Within MACE-MPA-0 (machine-learned potential), rock-salt AlAs (Fm-3m) is found to have an energy relative to zinc blende of 271.1 meV/atom.
wurtzite SiGe (P63mc, No. 186) was studied in WC, where its energy relative to zinc blende equals 11.48 meV/atom.
Within HSE06, wurtzite GaAs (P63mc, No. 186) (remark: doubtful: it includes the strain energy of another functional's geometry) is found to have an energy relative to zinc blende of 10.66 meV/atom.